Calculations on Zr2Hf3N5 (I4/mmm) with PET-OMat-S (machine-learned potential) yield a bulk modulus of 247 GPa.
Calculations on RuCo$_5$ (Amm2) (+1.5% biaxial strain in the (100) plane) with PBEsol (remark: doubtful) yield an energy relative to the unstrained cell of 7.244 meV/atom.
Calculations on ordered In$_{0.5}$Ga$_{0.5}$S$_{0.25}$Se$_{0.75}$ (P3m1) (+4.5% biaxial strain in the (0001) plane, other dimensions held) with PBE+D3(BJ) (remark: without LO-TO splitting) yield a top optical phonon of 258 cm⁻¹.
Calculations on CsBa$_2$PBr$_2$ (P$\bar{6}$m2) with LDA yield a mean electron mass of 0.34 electron masses.